Calculated properties

In the lab, undoped Sc2S3 (Fddd) shows a band gap of 2.8 eV. When palladium substituting for scandium (Pd$_{\mathrm{Sc}}$) (site 1 of 2) in Sc$_{2}$S$_{3}$ (Fddd) (1 in 16) is calculated with r2SCAN50, the calculated largest E$_{g}$ near the Fermi energy is 3.777 eV, the calculated energy gap between occupied and unoccupied states is 3.777 eV, the net spin magnetisation per cell is 1 μ_B and the highest spin moment of any atom is 0.523 μ_B.
When aluminum substituting for tantalum (Al$_{\mathrm{Ta}}$) in M-type TaGdO$_{4}$ (C2/c) (1 in 4) is calculated with DSH, the calculated largest E$_{g}$ near the Fermi energy is 3.630 eV, the calculated energy gap between occupied and unoccupied states is 2.649 eV, the net spin magnetisation per cell is 26 μ_B and the highest spin moment of any atom is 6.990 μ_B.
We ran optB88-vdW on a neutral selenium self-interstitial (Se$_{\mathrm{i}}$) in Li$_{4}$SSe (P4/mmm) (48-atom cell) and found that its calculated largest E$_{g}$ near the Fermi energy is 2.526 eV and its calculated energy gap between occupied and unoccupied states is 2.526 eV.
We ran HSE06 hybrid DFT on In$_{4}$ClI$_{3}$ (Cmmm) and found that its calculated largest E$_{g}$ near the Fermi energy is 1.702 eV and its calculated energy gap between occupied and unoccupied states is 1.702 eV.